Simulation summary

In experiments on SiO2 (amorphous, fused silica), the band gap is 9.0 eV (298 K). PBEsol gives silicon dioxide (space group P6322, #182) a computed widest gap in the density of states around EF of 5.511 eV and a computed HOMO-LUMO energy gap ΔEHL of 5.511 eV.
PBE+D3(BJ) gives the (10-10) face of BiCu (space group P63/mmc, #194) (film thickness 15.0 Å) a density of electronic states g(E) within roughly 0.2 eV on either side of the Fermi level of 0.324 states/eV per atom.